Calculated properties

revPBE+D3 predicts that cubic perovskite rubidium cobalt fluoride has a V/N of 15 Å^3/atom.